{"formula": "TiNbO4", "sg": "P-4m2", "case": "at 6 GPa", "xc": "DFT-HSE06", "largest spin moment on one atom [μB]": 0.580}
{"formula": "Ca3InCrO6", "sg": "R-3c, #167", "xc": "PBE+U", "largest spin moment on one atom [μB]": 2.890}
{"formula": "AgInV2O6", "sg": "P4/mmm, #123", "case": "under 16 GPa pressure", "xc": "DFT-PBEsol", "remark": "doubtful", "largest spin moment on one atom [μB]": 0.083}
{"formula": "Cs2MnNiI6", "sg": "P-3m1", "xc": "DFT-PBE", "largest spin moment on one atom [μB]": 4.303}
{"formula": "LuNi4C4", "sg": "P4_2/n, #86", "xc": "DFT-PBE", "largest spin moment on one atom [μB]": 0.000}
{"formula": "MgGd4Rh", "sg": "F-43m", "xc": "PBE+U", "largest spin moment on one atom [μB]": 7.070}
{"formula": "Tl2MnGeTe4", "sg": "I-42m, #121", "case": "under biaxial strain of -1.2% in the (001) plane", "xc": "RPBE", "largest spin moment on one atom [μB]": 4.424}
{"formula": "Li4MnFe3O8", "sg": "P-1, #2", "xc": "PBE+U", "largest spin moment on one atom [μB]": 4.270}
{"formula": "ordered EuCd0.5Zn0.5", "sg": "P4/mmm, #123", "case": "under 1 GPa pressure", "xc": "DFT-r2SCAN", "largest spin moment on one atom [μB]": 6.509}
{"formula": "KZnCrF6", "sg": "Imma, #74", "xc": "DFT-r2SCAN", "largest spin moment on one atom [μB]": 2.870}
{"formula": "M'-GdTaO4", "xc": "DFT-PBE", "largest spin moment on one atom [μB]": 6.815}
{"formula": "LiFePO4", "sg": "Pnma, #62", "xc": "PBE0", "remark": "not the ground state", "largest spin moment on one atom [μB]": 3.699, "experiment": "ordered moment 3.8 μB (olivine, for Fe, neutron diffraction)"}